First-principles data

Compound & Symmetry & System & Method & Remark & Result \\
\hline
polar dissociation of an isolated CO(OH)$_{2}$ molecule to HOCO⁺ and OH⁻ by electron impact & - & parent molecule: carbonic acid & r2SCAN-D4//ωB97X-D3(BJ) & not checked against measurements & thermodynamic threshold energy at 0 K 11.15 eV \\
clean Ru(0001) & - & (cyclopentadienyl)tris(dimethylamido)hafnium adsorbed on a full inhibitor layer of butylamine (bound by BuNH2 → C4H10N* + ½ H2; 2.5 per nm²), lateral cell area: 1.57 nm² & transition-state theory on rev-vdW-DF2//r2SCAN+rVV10 & not checked against measurements; with estimated vibrations & lg(k$_{des}$/s⁻¹), molecular desorption, T = 150 °C 11.7 \\
Pd$_{2}$Zn & Pnma, No. 62 & r2SCAN-relaxed structure, b < a < c & LAK & - & specific Sharvin conductance, (111) plane 0.432 ×10¹⁵ S/m² \\
N in place of one Si atom in the top plane of the Si-terminated MnP-type RhSi(011) surface & - & lattice parameters b < a < c, N moves off the lattice site on relaxation & r2SCAN+rVV10 on rescaled rev-vdW-DF2 geometries & the same calculation in rev-vdW-DF2 missed its lab check on pure metals; metastable, as the impurity lies lower away from the site & ΔE$_{sub}$ (N from NH$_{3}$(g) − 3/2 H$_{2}$(g), Si to Si(s)) 3.92 eV; segregation energy ΔE$_{seg}$ referenced to a like site 4.2 Å beneath the surface (negative values favour this site) -0.89 eV \\